monoclinic V8S7 (No. 6) was studied in HSE06, where its calculated electronic band gap equals 1.9 eV.
tetragonal AlGa2TlAs4 (No. 82) was studied in HSE06, where its calculated electronic band gap equals 0.9 eV.
A (01-1)-oriented surface of triclinic Nb2AlLi7O10 (No. 2) was studied in r²SCAN, where its surface formation energy equals 0.8 J/m2.
ScCoSi (P4/nmm) was studied in r²SCAN, where its ρ_calc equals 4.86 g/cm3, its energy above the convex hull of competing phases equals 40 meV atom⁻¹, its cohesive energy of the solid equals 5.21 eV atom⁻¹ and its density of states at the Fermi energy equals 0.52 per eV per atom.
Within r²SCAN, rhombohedral Hf2Sc2B7H (No. 166) is found to have a ρ_calc of 7.40 g/cm3, an energy above the convex hull of competing phases of 25 meV atom⁻¹, a cohesive energy of the solid of 6.50 eV atom⁻¹ and a density of states at the Fermi energy of 0.23 per eV per atom.
Within r²SCAN, orthorhombic Pd2CeBa (No. 59) is found to have a ΔE_f of -0.7 eV atom⁻¹.
PX-phase lead(II) titanate was studied in r²SCAN, where its ρ_calc equals 6.84 g/cm3, its energy above the convex hull of competing phases equals 5 meV atom⁻¹ and its cohesive energy of the solid equals 5.74 eV atom⁻¹. Measurements on PbTiO3 (macedonite, tetragonal, P4mm) find a density of 7.82 g/cm³ (natural mineral).
Within r²SCAN, triclinic Ni4CuPbCa9LiSi8O32 (No. 1) is found to have an incompressibility of 97 GPa.
tetragonal ordered Sn0.25Ge0.5Si0.25 (No. 115) was studied in r²SCAN, where its ΔE_f equals 0.1 eV atom⁻¹.
tetragonal ZnLiSiPN4 (No. 82) was studied in r²SCAN, where its incompressibility equals 186 GPa.
orthorhombic Zn3IrBa (No. 74) was studied in r²SCAN, where its volume per atom equals 23 Å^3/atom.
monoclinic YPb2SbO6 (No. 13) was studied in r²SCAN, where its total magnetic moment per atom equals 0.0 Bohr magnetons per atom.
monoclinic lithium metahafnate (Li2HfO3) (No. 12) was studied in r²SCAN, where its ρ_calc equals 6.57 g/cm3, its energy above the convex hull of competing phases equals 33 meV atom⁻¹ and its cohesive energy of the solid equals 5.98 eV atom⁻¹. Experimentally, Li2HfO3 (Cc) has a density of 6.54 g/cm³ (directly measured, not X-ray density).
Ca2Rh12As7 (P-6) was studied in r2SCAN+rVV10, where its total magnetic moment per atom equals 0.0 Bohr magnetons per atom.
Within r2SCAN+U, hexagonal Mn6Sr5KO18 (No. 193) is found to have a ΔE_f of -2.4 eV atom⁻¹.
orthorhombic YF3 (Pnma) was studied in HSE06, where its calculated minimum direct band gap equals 10.34 eV.
A (001)-oriented surface of tetragonal Mo2LaSi2C (No. 123) was studied in r²SCAN, where its r²SCAN adsorption energy E_ads of molecularly adsorbed H2 equals -0.22 eV.
tetragonal Hf2Al2MgY2BaO12 (No. 122) was studied in r2SCAN+U ΔSCF, scaled to measurement, where its estimated E_abs (Ce³⁺, lowest 4f→5d) equals 2.97 eV.
Within r2SCAN+rVV10, rhombohedral Sn2AsTe (No. 166) is found to have a ρ_calc of 6.42 g/cm3, an energy above the convex hull of competing phases of 50 meV atom⁻¹, a cohesive energy of the solid of 3.26 eV atom⁻¹ and a density of states at the Fermi energy of 0.33 per eV per atom.
antifluorite Be2Si was studied in r²SCAN, where its ΔE_f equals 0.3 eV atom⁻¹.
Within r²SCAN, cubic PtSrTe (No. 198) is found to have a shear modulus of 16 GPa and a Young's modulus (Y) of 45 GPa.
Within r2SCAN+rVV10, trigonal W2Tl6TeO18 (No. 150) is found to have a ΔE_f of -1.3 eV atom⁻¹.
Within r²SCAN, orthorhombic Ta4SiB4 (No. 71) is found to have a volume per atom of 11 Å^3/atom.
rhombohedral MgCaBaH6 (No. 146) was studied in a fit to the RPA's screening (on r2SCAN's bands), where its reciprocal screening length equals 1.15 Å⁻¹.